Calculated properties

Q: What does GLLB-SC give for ZB InP ((001) in-plane biaxial strain of -1%)?
A: The theoretical smallest valence-to-conduction band gap at the same k-point is 1.514 eV.
Measurements on unstrained InP (cubic (-43m), F-43m) find a band gap of 1.35 eV.